Q: What does r²SCAN give for intermetallic Ti2MnCo (Fm-3m)?
A: The net magnetic moment μ is 0.0 μ_B/atom.

Task: estimate the r2SCAN+rVV10 result for palladium indium telluride (PdInTe4) (C2/c).
Answer: net magnetic moment μ 0.0 μ_B/atom

Task: estimate the r2SCAN+rVV10 result for Zn2BeS3 (Cc).
Answer: net magnetic moment μ 0.0 μ_B/atom

Q: What does r²SCAN give for BeAl2SiO6 (Pnma)?
A: The net magnetic moment μ is 0.0 μ_B/atom.

Q: What does r²SCAN give for barium cobalt silicide (BaCo2Si2) (P21/c)?
A: The net magnetic moment μ is 0.0 μ_B/atom.

Q: What does r²SCAN give for intermetallic Mg2Ti3Pd19Au4 (C2/m)?
A: The net magnetic moment μ is 0.0 μ_B/atom.

Q: What does r²SCAN give for platinum titanium telluride (PtTi4Te8) (P-3m1)?
A: The net magnetic moment μ is 0.0 μ_B/atom.

Task: estimate the PBEsol result for lanthanum bismuth tantalum oxide (La2BiTaO7) (C2221).
Answer: net magnetic moment μ 0.0 μ_B/atom

Task: estimate the r²SCAN result for intermetallic BaLaPd2 (Amm2).
Answer: net magnetic moment μ 0.0 μ_B/atom

Q: What does r2SCAN+rVV10 give for radium ruthenium hydride (Ra2RuH6) (Fm-3m)?
A: The net magnetic moment μ is 0.0 μ_B/atom.

Task: estimate the r2SCAN+rVV10 result for mercury cadmium zinc telluride (Hg2CdZnTe4) (I-4).
Answer: net magnetic moment μ 0.0 μ_B/atom

Task: estimate the r²SCAN result for intermetallic Mg8TiHg7 (P4/mmm).
Answer: net magnetic moment μ 0.0 μ_B/atom

Task: estimate the r²SCAN result for Hf5ZrN3 (C2/m).
Answer: net magnetic moment μ 0.0 μ_B/atom

Q: What does r²SCAN give for BeB2N2 (R-3m)?
A: The net magnetic moment μ is 0.0 μ_B/atom.

Task: estimate the r²SCAN result for rhenium technetium carbide (Re4TcC3) (P3m1).
Answer: net magnetic moment μ 0.0 μ_B/atom

Q: What does r2SCAN+rVV10 give for PrC16Br2 (Imma) (remark: 4f moments left out)?
A: The net magnetic moment μ is 0.0 μ_B/atom.

Task: estimate the r²SCAN result for CaMg7O8 (Fm-3m).
Answer: net magnetic moment μ 0.0 μ_B/atom

Task: estimate the r2SCAN+rVV10 result for MgTcO4F (C2/c).
Answer: net magnetic moment μ 0.0 μ_B/atom

Task: estimate the r²SCAN result for NdZnSbO (P4/nmm) (remark: 4f moments left out).
Answer: net magnetic moment μ 0.0 μ_B/atom

Q: What does r²SCAN give for Lu17Ga18HfO53N (P3m1)?
A: The net magnetic moment μ is 0.0 μ_B/atom.

Q: What does r²SCAN give for H3P5O9 (P-1)?
A: The net magnetic moment μ is 0.0 μ_B/atom.

Q: What does r²SCAN give for bixbyite-type Ta2N3 (remark: the magnetic order is undecided)?
A: The net magnetic moment μ is 0.1 μ_B/atom.

Task: estimate the r²SCAN result for Sc4CO3 (Pm-3m).
Answer: net magnetic moment μ 0.0 μ_B/atom

Task: estimate the r²SCAN result for intermetallic ZrFeAl (Imma).
Answer: net magnetic moment μ 0.5 μ_B/atom

Q: What does PBE0 give for calcium magnesium palladium oxide (Ca24Mg7PdO32) (C2/m)?
A: The net magnetic moment μ is 0.0 μ_B/atom.

Task: estimate the r²SCAN result for Sr2La4Al6O16(O2) (Pm).
Answer: net magnetic moment μ 0.0 μ_B/atom

Task: estimate the r²SCAN result for intermetallic Rh2Al5 (Ibam).
Answer: net magnetic moment μ 0.0 μ_B/atom

Task: estimate the r²SCAN result for ThV2Si2N (P4/mmm).
Answer: net magnetic moment μ 0.0 μ_B/atom

Task: estimate the r2SCAN+rVV10 result for Ca4Be3(SeO4)F12 (P-4m2).
Answer: net magnetic moment μ 0.0 μ_B/atom

Q: What does r2SCANh give for Ag23InS8Br8 (C2)?
A: The net magnetic moment μ is 0.0 μ_B/atom.

Task: estimate the r²SCAN result for iridium germanide (IrGe4) (P3121).
Answer: net magnetic moment μ 0.0 μ_B/atom

Q: What does r2SCAN+rVV10 give for intermetallic LaCu3 (Pmma)?
A: The net magnetic moment μ is 0.0 μ_B/atom.